With r2SCAN, we obtain for ordered Ta0.5Nb0.5Ga (Pmc2_1) a partial DOS of Ta 5d states at EF per eV and Ta atom of 0.30, a partial DOS of Nb 4d states at EF per eV and Nb atom of 0.33, a partial DOS of Ga 4s states at EF per eV and Ga atom of 0.002 and a partial DOS of Ga 4p states at EF per eV and Ga atom of 0.040.

With r2SCAN, we obtain for CuZr2B2 (Cmmm) a partial DOS of Zr 4d states at EF per eV and Zr atom of 0.72, a partial DOS of Cu 3d states at EF per eV and Cu atom of 0.20 and a partial DOS of B 2p states at EF per eV and B atom of 0.14.

With r2SCAN, we obtain for Au3Cu2Pt2 (P-1) a partial DOS of Pt 5d states at EF per eV and Pt atom of 0.45, a partial DOS of Cu 3d states at EF per eV and Cu atom of 0.11 and a partial DOS of Au 5d states at EF per eV and Au atom of 0.10.

With r2SCAN, we obtain for Fe5Mn3 (Pmm2) a partial DOS of Mn 3d states at EF per eV and Mn atom of 0.54 and a partial DOS of Fe 3d states at EF per eV and Fe atom of 0.75.

Calculations on Rh2HfSc (P4/mmm) with r2SCAN yield a partial DOS of Sc 3d states at EF per eV and Sc atom of 0.41, a partial DOS of Hf 5d states at EF per eV and Hf atom of 0.66 and a partial DOS of Rh 4d states at EF per eV and Rh atom of 0.54.

With r2SCAN, we obtain for Ga3Ca3Ge2 (Cmcm) a partial DOS of Ca 3d states at EF per eV and Ca atom of 0.32, a partial DOS of Ga 4s states at EF per eV and Ga atom of 0.026, a partial DOS of Ga 4p states at EF per eV and Ga atom of 0.29, a partial DOS of Ge 4s states at EF per eV and Ge atom of 0.024 and a partial DOS of Ge 4p states at EF per eV and Ge atom of 0.13.

With r2SCAN, we obtain for Zn2Fe5B2 (Cmce) a partial DOS of Fe 3d states at EF per eV and Fe atom of 0.63, a partial DOS of Zn 3d states at EF per eV and Zn atom of 0.015 and a partial DOS of B 2p states at EF per eV and B atom of 0.14.

With r2SCAN, we obtain for neptunium tetraboride (P4/mbm) a partial DOS of Np 6d states at EF per eV and Np atom of 0.18, a partial DOS of Np 5f states at EF per eV and Np atom of 0.58 and a partial DOS of B 2p states at EF per eV and B atom of 0.062.

With r2SCAN, we obtain for Au5Ir2Ba12 (C2/m) a partial DOS of Ba 5d states at EF per eV and Ba atom of 0.64, a partial DOS of Ir 5d states at EF per eV and Ir atom of 0.10 and a partial DOS of Au 5d states at EF per eV and Au atom of 0.018.

Calculations on Pd3Pt3Cu2 (Pmmm) with r2SCAN yield a partial DOS of Pd 4d states at EF per eV and Pd atom of 0.96, a partial DOS of Pt 5d states at EF per eV and Pt atom of 1.04 and a partial DOS of Cu 3d states at EF per eV and Cu atom of 0.18.

With r2SCAN, we obtain for Rh2ZrIn (I4/mmm) a partial DOS of Rh 4d states at EF per eV and Rh atom of 0.25, a partial DOS of Zr 4d states at EF per eV and Zr atom of 0.35, a partial DOS of In 5s states at EF per eV and In atom of 0.014 and a partial DOS of In 5p states at EF per eV and In atom of 0.23.

With r2SCAN, we obtain for MoNb4Zr (C2/m) a partial DOS of Zr 4d states at EF per eV and Zr atom of 0.90, a partial DOS of Nb 4d states at EF per eV and Nb atom of 1.14 and a partial DOS of Mo 4d states at EF per eV and Mo atom of 0.70.